DFT results

At the r2SCAN meta-GGA level, Ti3SnO7 [P21/m] shows a percent change in lattice parameter a per 1% change in volume of 0.40, a Δb/b (%) per 1% ΔV/V of 0.18 and a Δc/c0 in percent at a ΔV/V0 of 1% of 0.43.
According to r2SCAN meta-GGA, cubic FeS2 has a wavenumber of the most intense infrared band of 402 1/cm, an infrared intensity IIR of the strongest IR-active phonon of 1086 km/mol, a total infrared intensity of 1213 km/mol and a largest ωLO among the polar modes of 440 1/cm.
According to HSE06 with spin–orbit coupling, electrons in Ti3Ni4Sb4 [I-42m] has a S (900 K, doping 1e+18 cm⁻³) of -185 uV/K, a S (900 K, doping 1e+19 cm⁻³) of -464 uV/K, a S (900 K, doping 1e+20 cm⁻³) of -315 uV/K and a S (900 K, doping 1e+21 cm⁻³) of -146 uV/K.
At the r2SCAN meta-GGA level, Ag2Mn3S6 [C2/m] (T = 300 K) (remark: metallic, and in good metals electrons carry most of the heat; the lattice part leaves out scattering by electrons, so may be too high) shows a grain-interior phonon thermal conductivity parallel to a at 100 nm grain size of 0.99 W/mK, a b-axis κph within one 100 nm crystallite of 1.5 W/mK and a lattice thermal conductivity along the c axis within a single 100 nm grain of 0.77 W/mK.